Simulation summary

rSCAN gives a free-standing 2D crystal of rhombohedral Y2CI2 (R-3m, rhombohedral) (1 layer) a VBM depth below vacuum of 5.36 eV.
r²SCAN+rVV10 predicts that a sheet of ScSbSe3 (R3m) (1 layer) (remark: doubtful) has a VBM depth below vacuum of 6.54 eV.
TPSS gives fergusonite lanthanum niobate(110) (14.6 Å film) a VBM depth below vacuum of 5.23 eV.
rVV10 predicts that a free-standing 2D crystal of triclinic As2OS2 (P1, triclinic) (2 layers) has a VBM depth below vacuum of 5.75 eV.
r²SCAN+rVV10+SOC gives monoclinic Pb4SnS5(100) (C2/m, monoclinic) (12.0 Å film) a VBM depth below vacuum of 4.88 eV.
HSE06 gives orthorhombic SrPb4Se5(010) (Immm, orthorhombic) (6.1 Å film) a VBM depth below vacuum of 4.64 eV.
When SiC (phase not stated) is measured, the ionisation energy is 6.46 eV (p-type; sum of electron affinity and band gap). rVV10 predicts that a free-standing 2D crystal of rhombohedral silicon carbide (SiC) (R3m, rhombohedral) (2 layers) (remark: doubtful) has a VBM depth below vacuum of 4.87 eV.
r²SCAN predicts that the (11-20) surface of Ca2Au2PSb (P3m1) (6.7 Å film) has a VBM depth below vacuum of 4.48 eV.
WC gives hexagonal KVSe2(11-20) (P6_3/mmc, hexagonal) (5.2 Å film) (remark: doubtful: the cells may differ in a second way, such as a distortion that only some of them made, so their differences needn't come from the stated change) a VBM depth below vacuum of 3.52 eV.
HSEsol gives tetragonal In2BSb3(100) (I-4m2, tetragonal) (4.2 Å film) a VBM depth below vacuum of 4.59 eV.
MS-PBEl gives the (010) surface of ScAgF4 (P21/c) (10.3 Å film) a VBM depth below vacuum of 6.34 eV.
r²SCAN+D3(BJ)-ATM predicts that the (001) surface of YCuS2 (P212121) (6.2 Å film) has a VBM depth below vacuum of 5.62 eV.
GGA-PBEsol predicts that rhombohedral Cd2Hg3S2Te3(11-20) (R3m, rhombohedral) (4.4 Å film) has a VBM depth below vacuum of 5.29 eV.
HLE17 predicts that the (100) surface of Ba2CaS3 (Immm) (8.6 Å film) has a VBM depth below vacuum of 4.98 eV.
TASK gives a Te_Se center (site 1 of 2) in a sheet of In2SSe2 (1 in 8) a VBM depth below vacuum of 6.17 eV.
GGA-PBEsol predicts that the (010) surface of CdSnZnO3 (P21/m) (8.8 Å film) has a VBM depth below vacuum of 5.14 eV.
HSE06 gives the (100) surface of Na2LiPSe4 (I-4) (3.6 Å film) a VBM depth below vacuum of 6.10 eV.
r²SCAN gives the (100) face of orthorhombic strontium trisulfide (SrS3) (Aea2, orthorhombic) (10.1 Å film) a VBM depth below vacuum of 4.65 eV.
HSE06 predicts that monoclinic aluminum niobate(110) (3.6 Å film) has a VBM depth below vacuum of 8.39 eV.
rev-vdW-DF2 predicts that the (11-20) surface of InAl3P2As2 (R3m) (6.0 Å film) has a VBM depth below vacuum of 5.44 eV.
PBEsol+D3(BJ) gives a sheet of InGa3Se3S a VBM depth below vacuum of 5.89 eV.
N12 predicts that tetragonal Tl2HgGeTe4(100) (I-42m, tetragonal) (4.2 Å film) has a VBM depth below vacuum of 4.73 eV.
r²SCAN predicts that the (110) surface of YTaN2O (Pmc21) (6.3 Å film) has a VBM depth below vacuum of 6.26 eV.
r²SCAN+rVV10 gives orthorhombic BaCaSi(100) (Pnma, orthorhombic) (4.2 Å film) a VBM depth below vacuum of 2.37 eV.